{"compound": "gas-phase dissociative ionization e⁻ + SiMe3Et → SiMe2Et + CH3⁺ + 2 e⁻", "method": "PBE0-D3(BJ)//ωB97X-D3(BJ)", "remark": "not checked against measurements", "thermochemical threshold E_th(0 K) [eV]": 13.77}
{"compound": "Si(001) surface with a 2×1 surface unit cell and H termination", "system": "reaction Si3H8(g) + H* → SiH3* + Si2H6(g) (exchange with a surface group; the molecule's Si atom gives one of its own H atoms to the leaving group, and takes the surface's) at a surface Si atom, 2.36 nm² cell", "method": "r²SCAN+rVV10", "d(Si–Si) at the TS (bond formed) [Å]": 2.89, "TS bond distance Si-H, shorter of the two bonds formed in the reaction [Å]": 1.54, "distance between Si and H at the transition state, the longer of two bonds the reaction forms [Å]": 2.06, "TS bond length of the Si–Si bond that is cleaved [Å]": 2.74, "TS bond length of the shorter of the two Si–H bonds that are cleaved [Å]": 1.52, "TS bond length of the longer of the two Si–H bonds that are cleaved [Å]": 1.91}
{"compound": "tetragonal WSi2", "space_group": "I4/mmm", "method": "r²SCAN+rVV10//rev-vdW-DF2", "remark": "not checked against measurements", "Gibbs energy of formation, harmonic approximation, 200 °C [eV atom⁻¹]": -0.323, "Gibbs energy of formation, harmonic approximation, 300 °C [eV atom⁻¹]": -0.321, "Gibbs energy of formation, harmonic approximation, 400 °C [eV atom⁻¹]": -0.320}
{"compound": "wurtzite GaN with La on 16.7% of the cation sites", "system": "(0001) film at +2% biaxial strain, one quasi-random Ga40La8N48 cell", "method": "r²SCAN+rVV10", "average Bader charge of Ga [e]": 1.62, "average Bader charge of La [e]": 1.87, "average Bader charge of N [e]": -1.66}